Formula, Space group, System, Theory, Remark, Result
AlN(0001) with 75% of the surface Al atoms bearing NH2 and 25% bearing NH3, -, "MoF6 adsorbed, A = 1.00 nm², P = 10 Pa", transition-state theory on ωB97M-V//r2SCAN+rVV10, not checked against measurements; includes a surface proton's move; the polar slab has an unscreened field, "base-10 logarithm of the equilibrium fractional coverage of the intact adsorbate at 250 °C, without reactions -1.8"
WSi2, -, "(3 2 -1) facet, C11b structure, unreconstructed, vicinal to (110), lowest-energy edge termination in PBEsol at midway chemical potentials, whose least coordinated atom is Si with 5 neighbours, stoichiometric", LDA on rescaled PBEsol geometries, not checked against measurements, vacuum work function 4.69 eV
orthorhombic (Pca2_1) Hf0.5Zr0.5O2(001) ferroelectric capacitor with W(110) electrodes at zero bias, -, "8 cation planes thick, ordered alloy, bcc W strained to fit the film, abrupt single-domain model, polarization counted from cubic fluorite, with Al in place of all the outermost cations and 1/2 O removed for each outermost cation at its top interface, polarized toward the top interface, at the interface that the polarization points away from", r2SCAN+rVV10, not checked against measurements, "number of contacts from film Hf to electrode W, normalized by interface area 15.1 per nm²; shortest Hf(film)–W(electrode) distance 2.94 Å; mean contact distance between the film's hafnium and the electrode's tungsten atoms 3.51 Å"
amorphous 2:2:1 indium-gallium-zinc oxide, -, "O atom (bonded to 1 In, 1 Ga and 1 Zn; 2.88 Å from the defect) at interstitial H (charge -1; as a hydroxyl; nearest metals Zn at 2.4 Å, Zn at 2.5 Å, In at 2.8 Å, In at 2.9 Å and In at 2.9 Å)", LAK on r2SCAN geometries, "such values missed their lab check; a learned potential made the glass; metals trap two of the electrons, and in HSE06 such forms are almost never as stable as charge +1; includes a lasting rearrangement of the glass", ¹⁷O quadrupolar coupling constant C_Q 5.19 MHz
NbZn2 Laves phase, -, geometry optimized at the r²SCAN level, HSE06, -, "(ρ₀λ)_a, constant mean free path 29.9 ×10⁻¹⁶ Ω m²; (ρ₀λ)_c, constant mean free path 27.9 ×10⁻¹⁶ Ω m²; ρ·λ (constant-MFP model, with ρ taken as 3/Tr σ) 29.2 ×10⁻¹⁶ Ω m²"
"stack of MoS2, WS2 and WS2 (bottom to top) in AbA BcB AbA stacking", -, "sites labeled bottom to top, uppercase for anions and lowercase for cations, strained to the same lattice parameter", LDA, not checked against measurements; the LDA lacks long-range dispersion, interlayer binding energy Eb per interface 12.19 meV/Å^2
gaseous TeH(NMe2), -, name: (dimethylamido)hydridotellurium, B2GP-PLYP-D3(BJ)//ωB97X-D3(BJ), not checked against measurements, vertical ionization energy 8.30 eV; adiabatic ionisation potential (AIP) 7.45 eV; adiabatic electron affinity (AEA) with the anion as a loose complex of fragments 0.56 eV; vertical photodetachment energy of the anion (loosely associated fragments) 2.24 eV
bare W(110), -, "reaction MoO2Cl2 → MoOCl2* + O* at a full inhibitor layer of butanethiol (bound by BuSH → C4H9* + S* + ½ H2; 2.7 per nm²), 1.48 nm² cell", r2SCAN+rVV10, "not checked against measurements; the inhibitors move aside, over an unknown barrier", E(adsorbed products) − E(separated reactants) -3.28 eV
HfSi2, Cmcm, "vacancy-mediated Si self-diffusion jump, Si(4c) → Si(4c) jump between equivalent sites, d = 2.39 Å, fractional displacement (0, -0.11, -0.5), site with nearest neighbor Si at 2.39 Å", r2SCAN + a wind-force scattering model, this method missed its lab check; the calculated sign isn't robust; its sign is often wrong in transition metals, "electron-wind parameter K = ρZ_wind for I ∥ jump vector, counted negative when the wind drives the atom along the electron flow -17 μΩ-cm; wind effective valence–resistivity product K for current parallel to b (negative for momentum transfer that pushes the atom along the electron flow) -22 μΩ-cm; K (= ρ·Z_wind, j ∥ c, negative along the electron flow) -14 μΩ-cm"
the reaction CH2NH* → CH2N* + H* on Al-terminated θ-CuAl2(001), -, -, optB88-vdW//rev-vdW-DF2, the same calculation in rev-vdW-DF2 missed its lab check, "reaction barrier measured from the adsorbed reactant 1.36 eV; Ea,app (from the gas-phase reactant) -1.23 eV"
"fluorinated monoclinic HfO2(-111), with 18.3 F per nm²", -, "O atom (bonded to C, and to Hf of the surface) of intact adsorbed acetylacetone (enol), coverage 0.76 per nm²", r2SCAN+rVV10, "the surface is metastable, as it has a lower form; a bond of the surface opens", length of the O–C bond 1.29 Å; oxygen–hafnium bond distance to the surface 1.98 Å; perpendicular height above the outermost heavy atom of the adsorbate-free substrate 1.1 Å
reaction TiCl4(g) + 3 SiH3N(CH3)2(g) → TiSi(s) + 3 HN(CH3)2(g) + 2 SiCl2(g) + 3 H2(g), -, -, optB88-vdW//rev-vdW-DF2, "this method missed its lab check, putting depositions too far uphill", reaction energy (electronic) 3.88 eV; reaction free energy at 200 °C with each gas at 1 bar 1.47 eV; reaction free energy at 300 °C with each gas at 1 bar 0.97 eV; reaction free energy at 400 °C with each gas at 1 bar 0.47 eV
polar orthorhombic (Pca21) ZrO2 with K on 6.25% of the cation sites and compensating vacancies on 4.69% of the O sites, -, "stress-free, one quasi-random Zr30K2O61 cell, single domain, axis 1 the long one and 3 along the polarization as counted from fluorite", r2SCAN+rVV10, not checked against measurements; a more distorted form of the stress-free polar phase is lower, elastic stiffness constant C11 336 GPa; elastic stiffness constant C22 310 GPa; elastic stiffness constant C33 317 GPa; elastic stiffness constant C23 108 GPa; elastic stiffness constant C13 105 GPa; elastic stiffness constant C12 130 GPa
OH-terminated amorphous Al2O3 (7.2 OH nm⁻²), -, "reaction O-H* + Mo(PhEt)2 → O-Mo(PhEt)(PhEt·H)* (Mo(PhEt)2 = bis(ethylbenzene)molybdenum) at a full inhibitor layer of ethanol (bound by EtOH + OH* → C2H5O* + H2O; 5.4 per nm²), less one molecule per cell,, simulation cell cross-section 1.11 nm²", HSE06-D3(BJ)//r2SCAN+rVV10, not checked against measurements; a spectator ligand has slipped on or left its metal; one patch of a glass that a learned potential made; the slab has a lower form, E(adsorbed products) − E(separated reactants) 1.52 eV
Cu⁺ + PF3 + 2e⁻ product channel in the electron ionization of gas-phase Cu(PF3), -, -, CCSD(T)//ωB97X-D3(BJ), not checked against measurements, thermochemical threshold Eth(0 K) 8.10 eV
InH⁺ + I + 2e⁻ channel in electron ionization of gaseous InHI, -, -, CCSD(T)//ωB97X-D3(BJ), not checked against measurements, thermochemical threshold Eth(0 K) 9.54 eV
wurtzite AlN (0001) film sandwiched between short-circuited SrO-terminated SrNbO3(001) electrodes, -, "8-cation-layer film, SrNbO3 (cubic perovskite) strained to the film lattice, abrupt monodomain model", spin-polarized r2SCAN+rVV10 on geometries relaxed without spin, the same calculation in HSE06 missed its lab check; the electrode is strained by up to 5.7%; an electrode reconstructed; sensitive to spin, electron barrier height for polarization directed away from the interface 3.83 eV; electron Schottky barrier height with polarization pointing toward the interface 0.46 eV; p-type Schottky barrier with polarisation pointing away from the interface 1.00 eV; hole SBH at the interface on the head side of the polarization vector 4.36 eV
gas-phase reaction MoCl5(OEt) → MoCl5 + OEt, -, -, ωB97M(2)//PBE0-D3(BJ), not checked against measurements, ΔH_diss(298 K) of the bond 210.6 kJ/mol
amorphous In-Ga-Zn oxide (In:Ga:Zn = 10:1:1), -, "O atom (bonded to 4 In; 3.95 Å from the defect) at interstitial H (charge +1; as a hydroxyl; nearest metals Zn at 2.4 Å, In at 2.6 Å, Ga at 2.6 Å, In at 2.7 Å and In at 2.8 Å)", r2SCAN, "not checked against measurements; a learned potential made the glass; without the cell's charged background, about 0.2 eV higher per unit of positive charge; with the core hole its sign may differ", initial-state ΔBE(O 1s) vs. the O mean in the defect-free film -0.25 eV; change in the atom's initial-state O 1s binding energy on introducing the defect 0.01 eV
"H-transfer step from adsorbed CH3N(CH)CH3 to the Co(0001) surface, CH3N(CH)CH3* → CH3N(C)CH3* + H*", -, -, optB88-vdW//rev-vdW-DF2, the same calculation in rev-vdW-DF2 missed its lab check, reaction barrier measured from the adsorbed reactant 0.10 eV
beta-Si3N4, -, "Fe_Si center, charge -2, spin 2, about Cs symmetry, nucleus: Si with 4 N at 1.66 to 1.76 Å, 3.14 Å from the atom with the most spin, mean of 2 alike", HSE06, the isotropic part lacks core polarization, isotropic part of the ²⁹Si hyperfine tensor -3.63 MHz; b(²⁹Si) (A∥ = a + 2b) -0.48 MHz
the gas-phase reaction SiMe3(NHEt) → SiHMe3 + HN=CHMe, -, -, transition-state theory on PBE0-D3(BJ), not checked against measurements, log10 of the high-pressure-limit rate constant in s⁻¹ at 200 °C -22.9; log10 of the high-pressure-limit rate constant in s⁻¹ at 300 °C -16.7; log10 of the high-pressure-limit rate constant in s⁻¹ at 400 °C -12.3
gas-phase reaction HfI4 + cyclo[NHSiH2NHSiH2] → Hf(cyclo[NSiH2NHSiH2])I3 + HI, -, second reactant: a molecular model of a silazane ring of two Si; surface modeled: silicon nitride, r2SCAN-D4//ωB97X-D3(BJ), not checked against measurements; a structure keeps a stray imaginary mode, ΔH‡(298 K) relative to separated reactants on the singlet surface 38.5 kJ/mol
amorphous indium zinc oxide with an atomic In:Zn ratio of 1:2, -, "In atom (bonded to 6 O at 2.13 to 2.26 Å), quenched structure 2, no defects", r2SCAN, "such values missed their lab check, which had only other elements; a learned potential made the glass", QCC C_Q for In-115 143 MHz; ηQ 0.69
"dissociation of adsorbed MoOCl4 into adsorbed MoOCl3 and Cl on Mo-covered, Si-terminated tetragonal MoSi2(112) (19.4 Mo nm⁻²)", -, cell cross-section 1.24 nm^2, harmonic transition-state theory on rev-vdW-DF2, "this method missed its lab check on clean surfaces' barriers; the saddle has no imaginary mode on a rigid slab; an earlier saddle may be higher; may be too fast, as any rise to the separated fragments isn't counted", log10 of the reactive sticking probability at 300 °C 0.0
wurtzite ZnO, P63mc, "Li on Zn's site next to a vacancy of O, in its lowest form at each charge", DD-r2SCAN, not checked against measurements, (-1/+1) level relative to the valence band maximum 2.66 eV; pressure coefficient of the (+1/-1) charge transition level with respect to the valence band edge -55 meV/GPa; ∂(E_CBM − ε(+1/-1))/∂P 71 meV/GPa
Ag, Fm-3m, Cr on Ag's site, PBEsol, this method missed its lab check, "diagonal component of the isotropic elastic dipole tensor, P11 = P22 = P33 (positive for lattice expansion) -0.8 eV"
H2(ads) on Br-precovered Mo(110) with an Br areal density of 3.6 × 10^14 cm⁻², -, cell cross-section 1.12 nm^2, r2SCAN+rVV10//rev-vdW-DF2, the same calculation in rev-vdW-DF2 missed its lab check on clean surfaces, chemisorption or physisorption energy (negative if bound) -0.44 eV
gas-phase dissociative electron attachment e⁻ + TaMe2 → TaMe⁻ + CH3, -, -, r2SCAN-D4//ωB97X-D3(BJ), not checked against measurements, thermochemical threshold Eth(0 K) 2.48 eV
fully H-covered 4H-SiC(0001) (one adatom on each surface Si site), -, "Mo atom (in ClMoO2; bonded to 2 O and Cl, and to Si of the surface) of the adsorbed product of the step Si-H* + MoO2Cl2 → Si-MoO2Cl* + HCl, at a coverage of 1.02/nm²", PBEsol ΔSCF on r2SCAN+rVV10 geometries, "not checked against measurements; the product may have lower forms; less sure, as electrons probably drifted into a level that the hole pulls down; less sure for a transition metal in a compound", ΔBE(Mo 3d5/2) vs. Mo bonded to 2 O and 2 Cl in MoO2Cl2(g) -2.92 eV
reduced-density amorphous InGaZnO4 (ρ = 4.75 g cm⁻³), -, H that isn't a hydroxyl's at an O vacancy holding two H (charge +1; with a neutral H atom or a hole on O), LAK on r2SCAN geometries, not checked against measurements; a learned potential made the glass; such forms are almost never the stable ones; some sites aren't minima in HSE06; some sites ionize in HSE06, A_iso(¹H) (avg. of 4 sites) 581 MHz; ¹H isotropic hyperfine coupling a_iso (lowest of 4 sites) 17 MHz; max. a_iso(¹H) over 4 sites 1086 MHz; variability (1 SD) of the Fermi contact term of the ¹H hyperfine interaction across 4 sites 563 MHz
CHC* → C2* + H* on Ru(0001) precovered with 3.9 O/nm², -, cell cross-section 1.02 nm^2, rev-vdW-DF2, "this method missed its lab check on clean surfaces' barriers; the layer rearranges into a higher form than its reference, and a lower one may exist", "reaction barrier measured from the adsorbed reactant 1.43 eV; reverse activation energy relative to the separately adsorbed products 0.68 eV; transition-state energy relative to that on the clean surface, both referenced to the gas phase 0.77 eV"